Simulation summary

SrPd4Si2 (P42/mnm), (001) surface, 9.4 Å film
functional: LDA
remark: doubtful: it includes the strain energy of another functional's geometry
surface energy: 1.66 J m⁻²

tetragonal NbNi2 (#139), (001) surface plane, 7.8 Å film
functional: r²SCAN
surface energy: 2.64 J m⁻²

cubic NbGe (#198), (001) surface plane, 10.2 Å film
functional: r2SCAN+SOC
surface energy: 1.78 J m⁻²

tetragonal Ta5Mo4Co (#123), (110) surface plane, 6.8 Å film
functional: GGA-PBEsol
surface energy: 2.95 J m⁻²

L21 ZrPd2In, (110) surface plane, 6.9 Å film
functional: GGA-PBEsol
surface energy: 1.51 J m⁻²

tetragonal CoNiCu3 (#107), (110) surface plane, 5.3 Å film
functional: PET-OMat-S (machine-learned potential)
surface energy: 1.99 J m⁻²

Ba2MgAu (R3m), (11-20) surface, 19.0 Å film
functional: PET-OMat-S (machine-learned potential)
surface energy: 0.32 J m⁻²

MgPb3S4 (R-3m), (11-20) surface, 8.1 Å film
functional: r2SCAN+rVV10+SOC
remark: doubtful: it includes the strain energy of another functional's geometry
surface energy: 0.41 J m⁻²